DFT (r2SCAN) gives Be on Y's site in cubic Y2O3 in Ia-3 (on the 8a site with 6 O neighbours at a mean 2.28 Å) (remark: this charge state isn't settled) a local moment on the Be atom (charge +2, in its PAW sphere) of -0.01 μB.